We ran r2SCAN on Li2SeO4·H2O (P21) and found that its elastic constant (C11) is 48.5 GPa, its elastic constant (C12) is 12.4 GPa, its elastic constant (C13) is 17.2 GPa, its elastic constant (C22) is 49.5 GPa, its elastic constant (C23) is 14.6 GPa and its elastic constant (C33) is 51.6 GPa.
We ran r2SCAN on CdP4O11 (P-1) and found that its elastic constant (C44) is 23.0 GPa, its elastic constant (C55) is 22.2 GPa, its elastic constant (C66) is 15.4 GPa, its elastic constant (C14) is 3.2 GPa, its elastic constant (C15) is -1.3 GPa and its elastic constant (C16) is 0.3 GPa.
When CrP2O6 (C2/c) is calculated with r²SCAN+U, the hole mass (at 11° from the normal to the bc plane) is 8.0 m_e.
We ran r²SCAN+rVV10 on K2CeBiSe4 (P2/m) and found that its largest spin moment within a sphere is 1.02 μB.
We ran HSE06 on PdInSb (P42/mmc) and found that its computed band gap with spin-orbit coupling is 0.00 eV.
We ran r2SCAN on SrPtZn2 (R-3m) and found that its mean Bader charge (Sr) is 1.41 e, its mean Bader charge (Pt) is -1.47 e and its mean Bader charge (Zn) is 0.03 e.
When Ca3NpO6 (R-3) is calculated with r²SCAN+U, the volume is 15.1 Å³ per atom.
When NaY2PaSe6 (R3) is calculated with r²SCAN+rVV10, the formation energy is -1.82 eV per atom.
When Ba4HfRu3O12 (R-3m) is calculated with r²SCAN with spin–orbit coupling, the magnetic anisotropy constant is -6.26 MJ/m³ and the magnetic anisotropy energy is -5.5 meV per magnetic atom.
We ran r2SCAN on LaNi5Ga2 (Immm) and found that its formation energy is -0.30 eV per atom.
We ran r²SCAN+U on CaFe2O4 (Pnma) and found that its elastic constant (C44) is 96.5 GPa, its elastic constant (C55) is 91.4 GPa and its elastic constant (C66) is 85.6 GPa.
When CaMgGa2 (P4/mmm) is calculated with r2SCAN, the reflectance (450 nm) is 50 %, the reflectance (550 nm) is 74 %, the reflectance (633 nm) is 82 % and the reflectance (650 nm) is 82 %.
When TaNbFe2 (Fm-3m) is calculated with r2SCAN, the volume is 14.5 Å³ per atom.
When CaCo5Si3 (Cmcm) is calculated with r2SCAN, the mean Bader basin volume (Ca) is 13.1 Å³, the mean Bader basin volume (Co) is 13.2 Å³ and the mean Bader basin volume (Si) is 14.8 Å³.
We ran r²SCAN+rVV10 on BaAuScTe3 (C2/m) and found that its mean Bader basin volume (Ba) is 27.2 Å³, its mean Bader basin volume (Au) is 27.9 Å³, its mean Bader basin volume (Sc) is 12.2 Å³ and its mean Bader basin volume (Te) is 39.1 Å³.
We ran r2SCAN on LiTlNd2Mo4O16 (C2/c) and found that its mean Bader basin volume (Li) is 3.4 Å³, its mean Bader basin volume (Tl) is 28.2 Å³, its mean Bader basin volume (Nd) is 16.0 Å³, its mean Bader basin volume (Mo) is 9.9 Å³ and its mean Bader basin volume (O) is 14.7 Å³.
When Sr2MgAu4Ga3 (P-4m2) is calculated with r2SCAN, the states at the Fermi level per eV per atom of its element (Sr 4d) is 0.65, the states at the Fermi level per eV per atom of its element (Au 5d) is 0.11, the states at the Fermi level per eV per atom of its element (Ga 4s) is 0.058 and the states at the Fermi level per eV per atom of its element (Ga 4p) is 0.80.
We ran r²SCAN+rVV10 shifted to the HSE06 gap on C22H15NOS (P-1) and found that its refractive index at long wavelengths is 2.01, its electronic permittivity is 4.05, its refractive index at 589 nm is 2.22, its birefringence at long wavelengths is 0.669, its birefringence at 589 nm is 1.031 and its onset of direct absorption at 1 per μm is 2.71 eV.
When CaHfO3 (R-3) is calculated with r2SCAN, the mean Bader basin volume (Ca) is 11.9 Å³, the mean Bader basin volume (Hf) is 10.2 Å³ and the mean Bader basin volume (O) is 15.1 Å³.
We ran r²SCAN+rVV10 on CsRbMoSe4 (P21/m) and found that its quadrupole coupling size (Rb) is 8.06 MHz, its highest NQR line (Rb) is 4.38 MHz, its field gradient Vzz (Mo) is -0.99 ×10²¹ V/m², its field gradient's asymmetry (Mo) is 0.92, its quadrupole coupling size (Mo) is 0.524 MHz and its highest NQR line (Mo) is 0.141 MHz.
We ran HSE06 on FeAl2O4 (I41/amd) and found that its computed least direct gap is 3.72 eV.
When BaCoF4 (Cc) is calculated with r²SCAN+U shifted to the HSE06 gap, the onset of direct absorption at 1 per μm is 6.05 eV, the computed onset above band gap is 0.92 eV, the onset of direct absorption at 10 per μm is 7.32 eV, the direct absorption at 589 nm is 0.00 per μm and the efficiency of an ideal solar cell 0.5 μm thick by direct absorption is 0.0 %.
We ran r2SCAN on Sr3Si5 (Cmcm) and found that its interband ε2 (0.5 eV) is 22, its interband ε2 (0.75 eV) is 22, its interband ε2 (1 eV) is 16, its interband ε2 (1.25 eV) is 12, its interband ε2 (1.5 eV) is 13 and its interband ε2 (2 eV) is 10.
We ran r2SCAN on Ru2VGa (P4/mmm) and found that its field gradient Vzz (Ru) is -3.70 ×10²¹ V/m², its field gradient's asymmetry (Ru) is 0.00, its quadrupole coupling size (Ru) is 41.2 MHz, its highest NQR line (Ru) is 12.3 MHz, its field gradient Vzz (V) is 2.00 ×10²¹ V/m² and its field gradient's asymmetry (V) is 0.00.